Lu2Ge2Te7 in C2/m / DFT-PBEsol / mean distance from the Lu site to its 6 nearest neighbours 3.001 Å